Compound & Case & Theory & Remark & Isotropic C-13 hyperfine coupling of the atom with the most spin (charge state 0) [MHz] \\
\hline
La-on-Si substitutional center near the interface of SiO$_2$ with the polar basal planes of 4H-SiC & SiO$_2$ on carbon-face (000-1) 4H-SiC, site in the SiC 0.9 Å away from interface 2, with 4 nearest-neighbour C & hybrid DFT (HSE06) & one site in one model; this method missed its lab check & 71.2 \\